Simulation summary

crystal	symmetry	method	result
triclinic O8RhRuSr2	P1, no. 1	r2SCAN	electron band mass 3.60 m_0
triclinic AgLa3Pt	P-1, no. 2	r2SCAN	EFG tensor eigenvalue V_zz for Ag 7.55 ×10²¹ V/m²; Ag quadrupolar asymmetry parameter η_Q 0.59
orthorhombic AlCdCsF6	Imma, no. 74	r2SCAN	electron effective mass for density of states calculations 0.60 m_0; effective DOS N_c (T = 300 K) 1.2e+19 cm⁻³; spacing of the two lowest CBs 2.55 eV; m_h* 3.3 m_0; hole density-of-states effective mass 4.8 m_0; effective density of states for holes at T = 300 K 2.7e+20 cm⁻³
orthorhombic AgPd3	Pmm2, no. 25	r2SCAN	imaginary part of the interband dielectric function at 0.5 eV 95; imaginary part of the interband dielectric function at 0.75 eV 51; imaginary part of the interband dielectric function at 1 eV 35; imaginary part of the interband dielectric function at 1.25 eV 27; imaginary part of the interband dielectric function at 1.5 eV 22; imaginary part of the interband dielectric function at 2 eV 16
orthorhombic Ca2Si3Zn2	Cmcm, no. 63	r2SCAN	R(450 nm) 53 %; R(550 nm) 46 %; R(633 nm) 47 %; R(650 nm) 48 %
monoclinic Al2Pd8Zr	C2/m, no. 12	r2SCAN	optical absorption per unit volume of a small spherical particle in water between 400 and 700 nm 14 μm²/μm³; optical absorption per unit volume of a small spherical particle in water between 700 and 1350 nm 5.6 μm²/μm³
tetragonal Cu4Sc3Zr	P4/mmm, no. 123	r2SCAN	nearest-neighbour bond length d(Sc–Cu) 2.80 Å; nearest-neighbour bond length d(Zr–Cu) 2.83 Å
monoclinic CoH4Rb	C2/m, no. 12	r2SCAN	Bader volume averaged over Rb sites 27.7 Å^3; Bader volume averaged over Co sites 11.4 Å^3; Bader volume averaged over H sites 8.6 Å^3
CoFe2Se4	Cm	r2SCAN	magnetization 0.097 T; spin polarization at the Fermi level 70 %
LiNbIrIn	F-43m	r2SCAN	slope of E_g versus pressure 0.0 meV/GPa; calculated band gap volume deformation potential -0.01 eV; calculated direct-gap volume deformation potential a_V -0.93 eV; bulk modulus of elasticity 167 GPa
monoclinic Co2SnY2	C2/c, no. 15	r2SCAN	avg. Bader charge (Y) 1.55 e; avg. Bader charge (Co) -1.05 e; avg. Bader charge (Sn) -0.99 e
triclinic CsNa3O4Ti	P-1, no. 2	r2SCAN	effective mass of electrons at an angle of 9° to the normal of the (100) plane 0.58 m_0; effective mass of electrons at an angle of 20° to [01−1] 0.61 m_0; effective mass of electrons at an angle of 8° to [011] 0.83 m_0